DFT results

| crystal | space group | functional | computed electronic band gap [eV] | experimental value |
|---|---|---|---|---|
| Gd12Ta3NbO28 | C2/m | hybrid DFT (HSE06) | 4.5 | - |
| Ba(BF4)F | Pmn21 | hybrid DFT (HSE06) | 10.2 | - |
| CsSbI4 | C2/c | G0W0 with spin-orbit coupling | 3.2 | - |
| Mg5NbRh6 | Cmmm | DFT (r2SCAN) | 0.0 | - |
| NaGaGeS4 | P21/c | hybrid DFT (HSE06) | 3.8 | - |
| NiRuS4 | P21/c | DFT (r2SCAN) | 0.5 | - |
| Sr2SiTe2Se2 | P21/m | DFT (r2SCAN) | 1.4 | - |
| HgCd24Be7O32 | Cm | hybrid DFT (HSE06) | 1.6 | - |
| Cd15ZnSe16 | Im-3m | B3LYP | 0.4 | - |
| Cs3CdTe3 | C2/m | DD-RSH-CAM with spin-orbit coupling | 2.3 | - |
| Cs2LiAsO4 | Cmc21 | hybrid DFT (HSE06) | 5.8 | - |
| MnRuAs2 | Pmc21 | DFT (r2SCAN) | 0.0 | - |
| Mg2HgZnS4 | I-42m | QSGW | 3.9 | - |
| Ag2CdGeSeS3 | Cm | DFT (r2SCAN) | 0.8 | - |
| BiVSb14Te24 | Cm | hybrid DFT (HSE06) | 0.0 | - |
| Sc4AlN3 | P63/mmc | r2SCAN+rVV10 | 0.0 | - |
| Ti5N4 | R-3m | DFT (r2SCAN) | 0.0 | - |
| AgSe2 | Pa-3 | DFT (r2SCAN) | 0.0 | - |
| Sc3SnB | Pm-3m | DFT (r2SCAN) | 0.0 | - |
| Ca2MnF6 | I4/mmm | r2SCAN+U+rVV10 | 5.2 | - |
| Gd2ZnBi4 | P-4m2 | r2SCAN+rVV10 | 0.0 | - |
| CrIr7 | Fm-3m | DFT (r2SCAN) | 0.0 | - |
| Zn2V2O7 | Fd-3m | hybrid DFT (HSE06) | 2.5 | - |
| CuInSiTe4 | I-4 | HSE06+D3 | 1.5 | - |
| Lu7Y8CoO16(O2)8 | Cm | hybrid DFT (HSE06) | 2.6 | - |
| MgZn4O5 | I4/m | G0W0 with spin-orbit coupling | 3.5 | Zn0.8Mg0.2O (alloy, wurtzite, P63mc): optical gap 3.75 eV (film, 300 K, nominal composition, Mg fraction 0.1725 by EDX, Tauc plot of absorption) |
| Ca7SnNb16O32 | Cm | r2SCANh | 1.7 | - |
| MgZrO3 | R-3 | hybrid DFT (HSE06) | 6.2 | - |
| YInS3 | P21/m | HSE06+D3 | 3.0 | - |
| Ti6Ni16Si7 G-phase | - | DFT (r2SCAN) | 0.0 | - |
| ScRh4Si2 | Pnma | DFT (r2SCAN) | 0.0 | - |
| gamma-Fe2WO6 | - | hybrid DFT (HSE06) | 3.0 | - |